{"formula": "a-SiO2 (4.1 OH/nm²)", "case": "band of the bend of OH bonded to Si (the highest in wavenumber of 3 such; one mode per cell) at the reacting site before the step O-H* + O-Hf(OH)3* → (O)2Hf(OH)2* + H2O (earlier: HfCl4 binds at O-H and loses Cl as HCl, then H2O replaces the grafted group's Cl with OH, releasing HCl (three times)), 1.5 nm² cell", "xc": "GGA-PBEsol", "remark": "such values missed their lab check in r2SCAN+rVV10; one small patch, and a learned potential made the glass", "harmonic wavenumber [cm-1]": 1139}